Formula & System & Functional & Remark & log10 of the reaction rate per bond in 1/s from the Eyring equation at 80 °C with 1 M etchant \\
\hline
aqueous cleavage of the Si-H bond of Si-H at a corner of a ten-atom cage cut from silicon and capped with H, as on a (111) face (a cluster model of silicon) by HF2⁻ & 3 further explicit waters, etchant at 1 mol/L, associative path & ωB97M-V/C-PCM//B3LYP-D4 & this method missed its lab check; the change with temperature is unreliable & -7.5 \\
the aqueous cleavage of the Ge-H bond of GeH(GeH3)2-H (a cluster model of germanium) by HF2⁻ & no further explicit waters, etchant at 1 mol/L, direct path with no adduct & PBE0-D3(BJ)/SMD//B3LYP-D4 & this method missed its lab check; the change with temperature is unreliable; with so few waters the separated reactants lie too high, so the etchant seems too reactive; ωB97M-V's barriers for Ge and SiGe are far above those from measured etch rates & -6.5 \\
the aqueous cleavage of the Hf-O bond of Hf(OH)3-OSi(OH)3 (a cluster model of a silicate of Hf) by HF & 3 further explicit waters, etchant at 1 mol/L, a path on which the metal first binds the new group & PBE0-D3(BJ)/SMD//B3LYP-D4 & this method missed its lab check; the change with temperature is unreliable; the metal has fewer neighbors than in many solids, so may react far more easily than its film; the metal may hold too few waters; ωB97M-V's barriers on metals are below measured ones; forms with a further bridge, which can be much lower, were left out & 4.7 \\
aqueous reaction Si(OH)₃-NH₂ + HF₂⁻ (Si–N scission, SiN_x cluster model) & 3 further explicit waters, etchant at 1 mol/L, associative path & PBE0-D3(BJ)/SMD//B3LYP-D4 & this method missed its lab check; the change with temperature is unreliable; ωB97M-V's Si-N barriers are far below those from measured etch rates & 6.5 \\